DFT results

Within r2SCAN, N on O's site next to a vacancy of O in hexagonal La2O3 (P-3m1) (charge -1, at a 4-fold site of O and a 6-fold site of O, Cs symmetry) is found to have an average N–La bond length over 4 bonds to the defect N of 2.348 Å and a total magnetic moment (spin contribution) of 0 μB.